Computed values

Task: estimate the PBEsol result for the TiHg (101) surface (P4/mmm) (14.4 Å thick film) (remark: doubtful).
Answer: net magnetic moment μ 0.18 μB/atom

Q: What does PET-OMat-S (machine-learned potential) give for the (110) surface of Ti4CoZn3 (P4/mmm) (8.5 Å film)?
A: The surface formation energy is 1.67 J/m^2.